Simulation summary

crystal, case, method, remark, minimum recoil energy for ejection [eV], ratio of threshold recoil energy to frozen-atom removal energy
"Si(100)-(2×1), with one F on each dimer atom", "recoil ejection of F from the surface, kick along the outward normal to the F atom, which has 1 F-Si bond to the surface and is outermost, 1.18 nm² cell at 0 K", r2SCAN molecular dynamics, this method missed its lab check on differences between elements' cohesive energies, 6.78, 1.19